DFT results

formula; space group; case; functional; remark; smallest-magnitude principal value of the ¹⁷O hyperfine tensor [MHz]; ¹⁷O A-tensor eigenvalue of intermediate magnitude [MHz]; largest-magnitude principal value of the ¹⁷O hyperfine tensor [MHz]; core spin-polarisation contribution to A_iso(¹⁷O) [MHz]
alpha-aluminium oxide; -; Al-site Cd, charge 0, spin 1/2, about C1 symmetry, nucleus: O with 3 Al at 1.87 to 2.01 Å and 1 Cd at 2.18 Å, with the most spin; HSE06 hybrid DFT; -; 9.50; 9.67; -141; 42.5
ordered Hf0.5Zr0.5O2; Pc; Hf-site La paired with O-site C, polar orthorhombic phase, Hf and Zr in alternate (001) planes, charge 0, spin 1/2, on the O site with 2 Hf and 2 Zr at a mean 2.19 Å, about C1 symmetry, nucleus: O with 1 C at 1.40 Å, 1 Hf at 2.30 Å and 2 Zr at 2.30 Å, 1.4 Å from the atom with the most spin; HSE06 hybrid DFT; this charge is never the stable one; 7.04; 8.38; -60.3; 18.5
monoclinic hafnium dioxide; P2_1/c; Hf-site W paired with Hf-site Ca, charge -1, spin 1/2, about C1 symmetry, nucleus: O with 1 W at 2.14 Å and 3 Hf at 2.16 to 2.26 Å, 2.14 Å from the atom with the most spin; HSE06 hybrid DFT; -; 2.47; 3.80; -8.14; 1.47